According to r²SCAN, Cs2S2O3·H2O (C2/m) has a volume of 18 Å3/atom. According to r2SCAN+rVV10, SrLa2InO (P4/mmm) has a volume of 26 Å3/atom.